Within DFT (r2SCAN), the (100) facet of VRbO3 [#57] (outermost layer Rb, subsurface O, from the bulk band edges) is found to have an ionization potential of 5.37 eV.